Calculated properties

DD-r2SCAN run on c-indium oxide, Ag_{In}, In site with O coordination number 6 and average bond distance 2.19 Å, supercell moment 0 μB for charge 0, 1 μB for charge -1 (remark: the host also self-traps holes; such values missed their lab check) finished: emission FWHM at 0 K for hole capture in charge state -1 = 0.47 eV
DD-r2SCAN run on hafnium oxide (Pca21), C_{O}, O site surrounded by 4 Hf atoms averaging 2.18 Å away, m_tot(q = +2) = 0 μB, m_tot(q = +1) = 1 μB, q = +2 not in its ground-state configuration (remark: a lower electronic state was found; such values missed their lab check) finished: emission linewidth at 0 K for electron capture by the +2 charge state = 0.56 eV, emission FWHM at 0 K for hole capture in charge state +1 = 0.54 eV